Simulation summary

Pb4GeTe5 (I4), (110) surface, 14.2 Å film; vdW-DF2; electron affinity: 3.74 eV